First-principles data

1. a-InGaZnO₄ at a low density of 4.75 g/cm³, O atom (bonded to 1 In, 1 Ga and 1 Zn at 1.82 to 2.08 Å), quenched sample no. 4, free of defects: LAK on r2SCAN geometries (remark: such values missed their lab check; a learned potential made the glass) ¹⁷O NMR quadrupolar coupling parameter C_Q 3.29 MHz
2. dissociation of adsorbed CHNHC into adsorbed CHNC and H on Ir(111): rev-vdW-DF2 (remark: this method missed its lab check) transition-state energy relative to the adsorbed reactant 1.38 eV
3. gaseous Te(OMe)2, name: dimethoxotellurium: binary-encounter-Bethe (BEB) theory on Hartree-Fock orbitals with an ωB97M-V threshold (remark: not checked against measurements) σ_ion (total, electron impact, 10 eV) 0.511 Å², σ_ion (total, electron impact, 12 eV) 1.07 Å², σ_ion (total, electron impact, 15 eV) 2.32 Å², σ_ion (total, electron impact, 20 eV) 4.83 Å², σ_ion (total, electron impact, 30 eV) 8.81 Å², σ_ion (total, electron impact, 50 eV) 12.2 Å²
4. β-Si₃N₄(0001) slab terminated by 6.0 NH₂ and 6.0 NH per square nanometer of surface, Zr atom (in C6H18N3Zr; bonded to 3 N, and to 2 N of the surface) of the adsorbed product of the step N-H* + Zr(NMe2)4 → N-Zr(NMe2)3* + HNMe2, adsorbed at an areal density of 0.67/nm²: r2SCAN ΔSCF on r2SCAN+rVV10 geometries (remark: its lab check passed, but had no case like this; its calibration, in a metal, may not carry over; the product may have lower forms; less sure for a transition metal in a compound) binding energy E_b of the zirconium 3d5/2 level with respect to the vacuum level of the surface without adsorbates (calibrated to one measured line) 184.18 eV
5. dissociation of adsorbed C₂H₂ into 2 adsorbed CH on Rh(111) at a N precoverage of 4.0 nm⁻², surface cell area 1.01 nm²: r2SCAN+rVV10//rev-vdW-DF2 (remark: not checked against measurements; the slab's lower magnetic state isn't used) ΔE_rxn (species adsorbed separately) -0.20 eV
6. α-cristobalite SiO₂(101) with 4.9 single Si-OH groups per nm², reaction O-GaMe2* + H2O + H2O → O-GaMe(OH)* + CH4 + H2O (co-reactant's ligand exchange; following O-H* + GaMe3 → O-GaMe2* + CH4; the grafted Ga is bonded to one O and one OH of the surface), 1.63 nm² surface cell: RPBE//r2SCAN+rVV10 (remark: not checked against measurements) joint adsorption energy of the two molecules in the pre-reaction state, bound if negative -0.89 eV, overall reaction energy, from separated reactants to separated products -1.13 eV, pre-desorption reaction energy, from separated reactants to adsorbed products -1.45 eV, E_des (both gaseous products together) 0.33 eV
7. one Cr atom on a substrate-free 1T-PtS₂ single layer with an isolated S vacancy in the upper atomic plane of S: r2SCAN+rVV10 (remark: this method missed its lab check; a lower state that displaces an atom of the sheet isn't counted) E_bind at the most favourable binding site, free-atom reference, positive when bound 3.33 eV, energy at the most stable site relative to bulk Cr 0.42 eV, energy at the global minimum site vs. adatom on the pristine sheet -1.41 eV
8. gas-phase dissociative electron attachment e⁻ + GaCl3(NMe3) → GaCl2(NMe3)⁻ + Cl: B2GP-PLYP-D3(BJ)//ωB97X-D3(BJ) (remark: not checked against measurements) 0 K thermochemical threshold energy 2.40 eV
9. free pair of neutral molybdenum atoms, lowest potential curve found, separated-atom asymptote set to zero: scalar-relativistic ωB97M-V (remark: not checked against measurements) E_int at R = 0.7 Å 860.2 eV, E_int at R = 0.8 Å 514.4 eV, E_int at R = 0.9 Å 302.1 eV, E_int at R = 1 Å 176.9 eV, E_int at R = 1.1 Å 103.5 eV, E_int at R = 1.2 Å 59.72 eV
10. rock-salt TiC, point defect Oᵢ, most stable configuration on the diffusion path: r²SCAN (remark: not checked against measurements) lowest principal elastic dipole moment (positive sign: defect expands the lattice) 5.0 eV, second-largest principal component of the elastic dipole tensor (positive if the defect expands the lattice) 5.0 eV, elastic dipole tensor, max. principal value (> 0 for expansion) 25.1 eV
11. RuAl in Pm-3m, randomly placed Al atoms on Ru sites, 11.8 per 100 lattice sites, or 24% of the Ru sites: GGA-PBEsol root-mean-square displacement of atoms from their ideal lattice positions 0.16 Å, largest principal strain against the perfect crystal at equal volume (in any cell, uncertain by up to 2 points) 0.7 %
12. Re substitutional at the Hf site of freestanding single-layer 1T-HfS₂: rev-vdW-DF2 (remark: such values missed their lab check) (+2/+1) thermodynamic transition level above the valence band edge -0.40 eV, (+2/+1) thermodynamic transition level below the conduction band edge 1.62 eV, (+2/+1) charge transition level relative to the vacuum level -6.92 eV, (+1/0) thermodynamic transition level above the valence band edge -0.06 eV, donor ionization energy (+1/0) 1.28 eV, (+1/0) charge transition level relative to the vacuum level -6.58 eV
13. 2H-WSe₂, point defect Ge_Se: r2SCAN+rVV10 with HSE06 band edges (remark: such peaks were too low in GaN) PL peak position for radiative electron capture by the 0 charge state 0.71 eV
14. diamond cubic Si in Fd-3m, Ge on Si's site next to interstitial Si, charge -1, spin 1/2, about Cs symmetry, nucleus: Si with 4 Si at 2.35 to 2.47 Å and 1 Ge at 2.53 Å, 2.53 Å from the atom with the most spin, mean of 2 alike: DD-PBE0 on HSE06 geometries (remark: probably depends on the cell's size; sensitive to the k-mesh) Voronoi spin population of the atom 0.020 electrons
15. amorphous indium gallium zinc oxide with an atomic ratio of In:Ga:Zn = 2:2:1, Ga atom (bonded to 5 O; 3.48 Å from the defect) at interstitial H (charge -1; as a hydroxyl; nearest metals Ga at 2.4 Å, Zn at 2.6 Å, Zn at 2.6 Å, In at 2.8 Å and Ga at 2.9 Å): LAK on r2SCAN geometries (remark: such values missed their lab check; a learned potential made the glass; it may ionize in a larger cell; metals trap two of the electrons, and in HSE06 such forms are almost never as stable as charge +1) ⁷¹Ga quadrupole coupling C_Q (eQV_zz/h) -25.8 MHz
16. HfO₂/SiO₂ doped with Al on (001)-oriented Si, mean line of the regular O atoms inside the amorphous HfO2 in a stack: r2SCAN ΔSCF on HSE06 geometries (remark: one small model of the interface; includes this model's interface dipole) E_VBM(Si) − E_CL(O 1s), calibrated to one experimental line 531.18 eV